CdCo3O4 [P3m1]
functional: GGA-PBE
remark: not the ground state; doubtful
electronic DOS in a window of about ±0.2 eV centered on the Fermi energy: 0.510 states/eV per atom
spin polarization near E_F: -85.20 %

tetragonal Cu3PTe4 [I-42m, #121]
functional: r²SCAN
electronic DOS in a window of about ±0.2 eV centered on the Fermi energy: 0.151 states/eV per atom

orthorhombic Ru3Pt [Pmm2, #25]
functional: WC
electronic DOS in a window of about ±0.2 eV centered on the Fermi energy: 1.078 states/eV per atom
avg. Fermi velocity v_F: 3.871 10⁵ m/s

cubic AuCd3 [Pm-3m, #221], (001)-plane biaxial strain: -0.8%
functional: vdW-DF-cx
electronic DOS in a window of about ±0.2 eV centered on the Fermi energy: 0.283 states/eV per atom

cubic zirconium(III) nitride [Fm-3m, #225], in the NbN lattice
functional: GGA-PBE
electronic DOS in a window of about ±0.2 eV centered on the Fermi energy: 0.298 states/eV per atom
avg. Fermi velocity v_F: 11.04 10⁵ m/s

NbZrN2 [P4/mmm]
functional: GGA-PBEsol
remark: doubtful: the k-mesh, or the interpolation on it, may be too coarse
electronic DOS in a window of about ±0.2 eV centered on the Fermi energy: 0.446 states/eV per atom
avg. Fermi velocity v_F: 8.221 10⁵ m/s

tetragonal BaYCu2O5 [P4/mmm, #123]
functional: r²SCAN
electronic DOS in a window of about ±0.2 eV centered on the Fermi energy: 0.444 states/eV per atom

orthorhombic TaNbB2 [Amm2, #38], +0.75% [001]/[100] shear strain
functional: AM05
electronic DOS in a window of about ±0.2 eV centered on the Fermi energy: 0.220 states/eV per atom
avg. Fermi velocity v_F: 6.150 10⁵ m/s

bcc gold
functional: r²SCAN
electronic DOS in a window of about ±0.2 eV centered on the Fermi energy: 0.273 states/eV per atom
avg. Fermi velocity v_F: 14.64 10⁵ m/s
single-crystal elastic constant C11: 143.8 GPa
single-crystal elastic constant C12: 153.4 GPa
single-crystal elastic constant C44: 54.52 GPa

HfVSe4, atomically thin sheet
functional: GGA-PBE
electronic DOS in a window of about ±0.2 eV centered on the Fermi energy: 0.424 states/eV per atom
spin polarization near E_F: 75.03 %
maximum local spin moment: 1.209 Bohr magnetons

Hg2BiCl [R3m], at 0.5 GPa
functional: PBE+D4
electronic DOS in a window of about ±0.2 eV centered on the Fermi energy: 0.295 states/eV per atom

hexagonal NbSSe [P-6m2, #187]
functional: PBE+D3(BJ)
electronic DOS in a window of about ±0.2 eV centered on the Fermi energy: 0.899 states/eV per atom